cadmium titanium nitride CdTiN2 (space group R-3m, No. 166), (0001) in-plane biaxial strain of +1.6% / DFT (PBEsol) / atomic volume: 11.4 Å³ per atom